Simulation summary

| crystal | space group | system | method | remark | result |
|---|---|---|---|---|---|
| amorphous SiO₂ slab carrying 4.1 F atoms per nm² of surface | - | etch step (*O)2SiF2 + HCl(g) → (*O)SiClF2 + *OH (HCl breaking the Si-O back bond; once the site has reacted with 1 HF), at the Si that starts bonded to F at 1.56, F at 1.57, O at 1.60 and O at 1.60 Å, whose 1.60 Å bond breaks, 1.45 nm² cell | rev-vdW-DF2//r2SCAN+rVV10 | not checked against measurements; one patch of a glass that a learned potential made; one site of one small amorphous model; the surface is metastable, as it has a lower form | adsorption energy before reaction (negative if bound) -0.23 eV; reaction energy (from the separated reactants to the product) 0.13 eV; reaction energy (from the separated reactants to the product, at the best site found) -0.14 eV |
| dimolybdenum carbide (Mo₂C) | Pbcn | bismuth impurity atoms dissolved, rich limits set by the pure elements or spontaneous vacancies, ignoring other compounds | PBEsol on r2SCAN geometries | the same calculation in r2SCAN missed its lab check; this route is in doubt | equilibrium activation energy of diffusion by Mo vacancies, from its most stable site (Mo-rich) 5.05 eV; equilibrium activation energy of diffusion by Mo vacancies, from its most stable site (C-rich) 4.74 eV |
| TiSi2 | Fddd | free-standing 1.24 nm thick (111) film, with a the shortest axis and c the longest, 20 atomic layers, both faces Si-terminated and cut 0.28 Å above the next Si layer, with 4.4 H atoms/nm² adsorbed in an ordered layer on the top face, 300 K, current along [1-10], by projection on atomic spheres | DFT (r2SCAN) | - | share of the ballistic conductance (layer 6 from the top, Si) 1.0 %; share of the ballistic conductance (layer 7 from the top, Si) 1.2 %; share of the ballistic conductance (layer 8 from the top, Si) 1.3 %; share of the ballistic conductance (layer 9 from the top, Si) 1.2 %; share of the ballistic conductance (layer 10 from the top, Ti) 11.5 %; share of the ballistic conductance (layer 11 from the top, Ti) 12.5 % |
| reaction Rh(EtCp)(cod)* → Rh(cyclo[CH2CH2CHCHCH2CHCHCH])(EtCp)* + H* on Rh(111) precovered with 1.3 (EtCp) per nm² | - | 1.57 nm² cell, cod: 1,5-cyclooctadiene | r2SCAN+rVV10//rev-vdW-DF2 | the same calculation in rev-vdW-DF2 missed its lab check on clean surfaces' barriers; the slab's lower magnetic state isn't used | activation barrier from the adsorbed reactant 0.49 eV; energy of the transition state less that on the clean surface, both relative to the gas 0.21 eV |
| ZrO2 | P21/c | baddeleyite structure, axes a < b < c, β = 99°, in tension along [100], other stresses relaxed | DFT (r2SCAN) | - | transverse strain (along [010], at 1% tensile strain) -0.4 %; transverse strain (along [010], at 2.5% tensile strain) -1.0 %; transverse strain (along [010], at 5% tensile strain) -1.7 %; transverse strain (along [010], at 7.5% tensile strain) -2.3 %; transverse strain (along [010], at 8.8% tensile strain) -2.6 %; transverse strain (along [010], at 10% tensile strain) -2.8 % |
| polar orthorhombic ZrO₂ (space group 29) with cation-site La at 6.25% and compensating O vacancies on 1.56% of the O sublattice | - | (001) film at +3% biaxial strain, one quasi-random Zr30La2O63 cell, lowest unconstrained path found for polarization reversal in 32 formula units | HSE06 on r2SCAN+rVV10 geometries | not checked against measurements | switching barrier 45.1 meV per formula unit |
| gallium nitride (GaN) | P6₃mc | O_N at a perfect a-type screw dislocation in the basal plane, Burgers vector 1/3⟨11-20⟩, line along ⟨11-20⟩, core structure: shuffle set, in the middle of a six-membered ring, one defect per 12.7 Å of line | HSE06 on r2SCAN geometries | the same calculation in r2SCAN missed its lab check in Si | binding energy to the dislocation (positive if they attract, charge +1) 0.66 eV |
| bare Ru(0001) surface | - | band of the symmetric In-C stretch of CH3 bonded to In (one mode per cell) at the reacting site after the step InMe3 → InMe2* + Me*, 1.0 nm² cell | rev-vdW-DF2 | the product may have lower forms | mean length of the stretching bonds 2.206 Å |
| a single W adatom on one layer of pseudomorphic Zn on Cu(111) | - | - | transition-state theory on r2SCAN+rVV10 | not checked against measurements; the adatom is metastable, as it's lower once it enters or rearranges the surface; functionals disagree on its spin; the added element's arrangement is assumed; the prefactor is assumed, and may be tenfold off | rate per path of hopping in the easiest direction (100 °C) 6.3e+06 s⁻¹; rate per path of hopping in the easiest direction (250 °C) 4.9e+08 s⁻¹; rate per path of hopping in the easiest direction (400 °C) 5.9e+09 s⁻¹ |
| monoclinic hafnia | - | Y_Hf–V_O, in its lowest form at each charge | hybrid DFT (HSE06) | the supercell may bias an open shell's anisotropy; not checked against measurements | change in formation energy at a hydrostatic volume change of -1.5% (charge 0) 79 meV; change in formation energy at a hydrostatic volume change of +1.5% (charge 0) -80 meV; change in formation energy at -2% biaxial strain in the (001) plane (charge 0) 85 meV; change in formation energy at +2% biaxial strain in the (001) plane (charge 0) -136 meV; change in formation energy at -1% strain under uniaxial stress along [100] (charge 0) 29 meV; change in formation energy at +1% strain under uniaxial stress along [100] (charge 0) -33 meV |
| the reaction Si2H6* → 2 SiH3* on Ni/Si-terminated NiSi(111) precovered with 0.6 iPr-dad per nm² | - | 1.54 nm² cell, iPr-dad: 1,4-diisopropyl-1,4-diazabutadiene | harmonic transition-state theory on r2SCAN+rVV10//rev-vdW-DF2 | the same calculation in rev-vdW-DF2 missed its lab check on clean surfaces' barriers | log10 of the backward rate constant in s⁻¹ (300 °C, per site at unit coverages) -5.6; log10 of the reaction probability per collision from the gas (300 °C, if the layer doesn't block it) -2.8 |
| interstitial H near the interface of SiO2 on relaxed Si0.25Ge0.75(001) | - | 1.5 Å into the amorphous SiO2 from interface 2, bonded to 1 O at charge +1, bonded to 1 Si at charge -1, Fermi level at the VBM of Si0.25Ge0.75, against H2 molecules | hybrid DFT (HSE06) | one site in one model; not checked against measurements | formation energy (charge +1) 0.99 eV |
| Al(iPr-amd)Cl adsorbed on Al/Cu-terminated η2-CuAl(001) (axes b < c < a) | - | iPr-amd: N,N'-diisopropylacetamidinate | rev-vdW-DF2 | - | net Bader charge on the adsorbate -1.11 e; work function change on adsorption (one adsorbate per 1.48 nm²) -0.27 eV; highest harmonic wavenumber of the adsorbate 3040 cm-1 |
| amorphous multicomponent oxide with In, Ga and Zn cations in a mole ratio of 1:3:6 | - | O atom (bonded to 2 Ga and 2 Zn; 3.24 Å from the defect) at an O vacancy holding two H (charge +2; as one H on metal and a hydroxyl; the missing O was bonded to 4 Zn; nearest metals Zn at 1.8 Å, Zn at 2.1 Å, Zn at 2.7 Å, Zn at 2.9 Å and Ga at 3.5 Å) | LAK on r2SCAN geometries | such values missed their lab check; a learned potential made the glass | quadrupole coupling C_Q of ¹⁷O 3.24 MHz |
| B1 magnesium oxide | - | S_O–V_O, in the lowest form on its migration path | hybrid DFT (HSE06) | not checked against measurements | lowest principal value of the elastic dipole (positive if it expands the crystal) (charge +2, Fermi level at the valence band top) 19.3 eV; middle principal value of the elastic dipole (positive if it expands the crystal) (charge +2, Fermi level at the valence band top) 24.0 eV; highest principal value of the elastic dipole (positive if it expands the crystal) (charge +2, Fermi level at the valence band top) 26.5 eV |
| (101̄0) LaCl₃ | - | top La atom (originally bonded to 8 Cl) carrying 2 CF3COO (the surface has 2 Cl fewer), 1.96 nm² cell | r2SCAN+rVV10 | - | Bader charge of the La atom 2.21 e; total Bader charge of the ligands -1.54 e; outward displacement of the La atom 0.01 Å; length of the La atom's shortest bond to the surface 2.91 Å; number of the La atom's remaining bonds to the surface 6 |